DFT results

wurtzite GaN with Sc on 8.33% of the cation sites, stress-free, one quasi-random Ga44Sc4N48 cell by GGA-PBEsol -> lattice parameter a 3.210 Å, cell parameter c 5.197 Å